Computed values

When Y on In's site in bixbyite In2O3 in Ia-3 (charge +1, spin 1/2, on the In site with 6 O at a mean 2.19 Å, about C2 symmetry, nucleus: In with 6 O at 2.12 to 2.23 Å, 4.96 Å from the atom with the most spin, mean of 2 alike) is calculated with HSE06 (remark: the isotropic part lacks core polarization), the Fermi contact hyperfine parameter a of ¹¹⁵In is -15.1 MHz and the ¹¹⁵In anisotropic HF coupling A$_{aniso}$ (A∥ = A$_{iso}$ + 2A_aniso) is 0.49 MHz. When the tungsten-vacancy pair (W$_{\mathrm{In}}$–Va$_{\mathrm{In}}$) in IGZO (InGaZnO$_{4}$) in P2/m, No. 10 (Ga and Zn ordered in rows, charge +2, spin 1, on the In site with 6 O at a mean 2.19 Å and the In site with 6 O at a mean 2.19 Å, about C2 symmetry, nucleus: In with 6 O at 2.13 to 2.21 Å, 2.19 Å from the atom with the most spin) is calculated with HSE06 (remark: the isotropic part lacks core polarization), the Fermi contact hyperfine parameter a of ¹¹⁵In is -103 MHz and the ¹¹⁵In anisotropic HF coupling A$_{aniso}$ (A∥ = A$_{iso}$ + 2A_aniso) is 1.07 MHz. When the indium-vacancy pair (In$_{\mathrm{Hf}}$–Va$_{\mathrm{O}}$) in monoclinic hafnium oxide in P2$_{1}$/c, No. 14 (charge 0, spin 1/2, on the O site with 3 Hf at a mean 2.08 Å, about C1 symmetry, nucleus: In with 5 O at 2.12 to 2.32 Å, part of the defect and with the most spin) is calculated with DD-PBE0 on HSE06 geometries (remark: this charge is never the stable one; the isotropic part lacks core polarization), the Fermi contact hyperfine parameter a of ¹¹⁵In is 2920 MHz and the ¹¹⁵In anisotropic HF coupling A$_{aniso}$ (A∥ = A$_{iso}$ + 2A_aniso) is 72.3 MHz. When a vacant phosphorus site in indium phosphide (InP) (charge 0, spin 1/2, about D2d symmetry, nucleus: In with 3 P at 2.57 to 2.65 Å, with the most spin, mean of 4 alike) is calculated with HSE06 (remark: this charge is never the stable one; a mean over unlike nuclei or directions; the isotropic part lacks core polarization), the Fermi contact hyperfine parameter a of ¹¹⁵In is 937 MHz and the ¹¹⁵In anisotropic HF coupling A$_{aniso}$ (A∥ = A$_{iso}$ + 2A_aniso) is 36.4 MHz.